Simulation summary

At the MS-B86bl level, Hf₂WAl₂Ga [#12] shows a D(E) averaged from about 0.2 eV below to about 0.2 eV above EF of 0.605 states/eV per atom.
At the r2SCAN level, Ag₆Si [#166] shows a D(E) averaged from about 0.2 eV below to about 0.2 eV above EF of 0.253 states/eV per atom.
At the AM05 level, Sc3Pd2In4 [P-6] shows a D(E) averaged from about 0.2 eV below to about 0.2 eV above EF of 0.390 states/eV per atom.
At the MVS level, YScTi2V2Ir4 [C222] (-1.5% biaxial strain in the (001) plane) shows a D(E) averaged from about 0.2 eV below to about 0.2 eV above EF of 0.656 states/eV per atom.
According to LDA, Ir₅Ni [#123] has a D(E) averaged from about 0.2 eV below to about 0.2 eV above EF of 1.072 states/eV per atom.
At the WC level, Zr3NbAl2C2 [P3m1] (+2% biaxial strain in the (0001) plane, other dimensions held) shows a D(E) averaged from about 0.2 eV below to about 0.2 eV above EF of 0.382 states/eV per atom, an E(ε) − E(0) of 13.58 meV/atom and an average in-plane normal stress (+ tensile, − compressive) of 6.243 GPa.
At the SOGGA level, Y₅NiSe₄ [#87] ((001)-plane biaxial strain: +1.6%) shows a D(E) averaged from about 0.2 eV below to about 0.2 eV above EF of 0.739 states/eV per atom.
At the WC level, NbMnGaC [#187] shows a D(E) averaged from about 0.2 eV below to about 0.2 eV above EF of 0.654 states/eV per atom, a spin polarisation near the Fermi level of -1.34 %, a largest local spin magnetic moment μ_spin of 0.936 μB, an E_MCA (positive: easy axis, negative: easy plane) of -0.025 meV/atom, a magnetocrystalline anisotropy constant K (K > 0 for an easy axis) of -0.326 MJ/m³ and an orbital moment of the most magnetic element of 0.014 μB.
At the PBEsol level, SrPtAs₂ [#63] shows a D(E) averaged from about 0.2 eV below to about 0.2 eV above EF of 0.317 states/eV per atom.
At the EV93 level, Ti₃Co₂PtSi₃ [#8] shows a D(E) averaged from about 0.2 eV below to about 0.2 eV above EF of 0.695 states/eV per atom.
According to r2SCAN, VPt4Si5 [P3m1] has a D(E) averaged from about 0.2 eV below to about 0.2 eV above EF of 0.334 states/eV per atom.
According to LDA, Ti₃NbCo₂ [#123] has a D(E) averaged from about 0.2 eV below to about 0.2 eV above EF of 0.954 states/eV per atom.
At the r2SCAN+rVV10 level, Sc₅HfCu₄ [#123] shows a D(E) averaged from about 0.2 eV below to about 0.2 eV above EF of 0.749 states/eV per atom.
At the PBEsol level, Pb₃Cu₂SSe₄ [#160] shows a D(E) averaged from about 0.2 eV below to about 0.2 eV above EF of 0.435 states/eV per atom.
According to HSE06, NiTlTe [#12] (with the lattice vectors of NiTlSe) (remark: doubtful: it relaxed to a cell whose proportions differ from the given one's by over 8%) has a D(E) averaged from about 0.2 eV below to about 0.2 eV above EF of 0.177 states/eV per atom.
According to r2SCAN, Co₄PtPd₂Ni₃ [#99] (at 5 gigapascals) has a D(E) averaged from about 0.2 eV below to about 0.2 eV above EF of 0.847 states/eV per atom, a spin polarisation near the Fermi level of -62.10 % and a largest local spin magnetic moment μ_spin of 2.093 μB.